Computed values

| formula | symmetry | case | functional | remark | result |
|---|---|---|---|---|---|
| tetragonal Fe5Al4Si | P4/mmm, No. 123 | (110) biaxial strain, ε∥ = +3%, ε⊥ = 0 | PBEsol | - | density of states within about 0.2 eV of the Fermi energy 1.082 states/eV per atom; spin polarization ratio near the Fermi energy -64.10 %; maximum spin magnetic moment on a single atom 0.813 μB; total energy per atom referenced to zero strain 28.36 meV per atom; mean in-plane stress (negative in compression) 12.41 GPa |
| tetragonal HfZr2SiO8 | I-42m, No. 121 | at 20 GPa | r2SCAN | without LO-TO splitting | highest phonon wavenumber at q = 0 (without LO–TO splitting) 914 cm⁻¹ |
| trigonal ordered In0.5Ga0.5S0.5Te0.5 | P-3m1, No. 164 | biaxial ε∥ = -0.5%, (0001) plane | r2SCAN+D3(BJ) | - | volume per atom 28 Å3/atom |
| orthorhombic ZrGe | Cmcm, No. 63 | (001) biaxial strain, ε∥ = +3%, ε⊥ = 0 | PBEsol | - | lowest Γ-point phonon frequency excluding acoustic modes (imaginary reported as negative) 87.79 cm⁻¹ |
| tetragonal CoCu2SiSe4 | I-42m, No. 121 | - | MACE-MPA-0 (machine-learned potential) | not the ground state | E_f -0.2 eV per atom |
| tetragonal Nb2ReZn | P4/mmm, No. 123 | - | BLYP | - | volume per atom 17 Å3/atom |
| hexagonal Ba2Zn2SiIn | P-6m2, No. 187 | - | MACE-MPA-0 (machine-learned potential) | without LO-TO splitting | highest phonon wavenumber at q = 0 (without LO–TO splitting) 195 cm⁻¹ |
| monoclinic ordered In0.25Ga0.5Al0.25As0.25Sb0.75 | Cm, No. 8 | - | LDA | - | harmonic average of the effective mass of holes over crystal directions 0.060 mₑ; Voigt–Reuss–Hill shear modulus 32.46 GPa; Hill-averaged Young's modulus 81.86 GPa; maximum zone-centre vibrational frequency of the computational cell 339.6 cm⁻¹; Poisson's ratio (Voigt–Reuss–Hill average) 0.261; HV (empirical estimate) 4.902 GPa |
| CuGa3As2Se2 | P-4m2 | - | HLE17 | - | calculated lowest direct bandgap 0.347 eV |
| rhombohedral AgSb3 | R-3m, No. 166 | - | r2SCAN+D3(BJ)-ATM | - | volume per atom 26 Å3/atom |
| cubic PbZn3S4 | P-43m, No. 215 | - | PBEsol | doubtful: the cell is unstable against strain in DFT | c11 79.12 GPa; c12 55.68 GPa; c44 -2.14 GPa |
| cubic Pt6CuSb | Fm-3m, No. 225 | - | PBEsol | - | volume per atom 15 Å3/atom |